Simulation summary

formula & space group & system & theory & V/N [A^3/atom] \\
\hline
Mn3Fe3Si2B & No. 189 & - & r²SCAN & 11.4 \\
Fe3CoIr2 & No. 65 & - & r²SCAN & 12.9 \\
Zr6Mn7 & No. 12 & - & r²SCAN & 18.0 \\
AlRhZrO5 & No. 55 & - & r²SCAN & 10.3 \\
CaV2TcO8 & No. 12 & - & HSE & 13.9 \\
CuHgPCl & No. 14 & - & r2SCAN+rVV10 & 21.8 \\
ScGaO2 & No. 160 & - & r²SCAN & 14.8 \\
Hf6Zr2C & P-3m1 & no spin & r²SCAN & 20.6 \\